Calculated properties

According to r2SCAN meta-GGA, Ac₃CuSnO₇ (space group No. 173) has a net spin moment of 0.0 μB/atom. At the r2SCAN+U level, ZnMnO₂ (space group No. 26) shows a net spin moment of 0.0 μB/atom.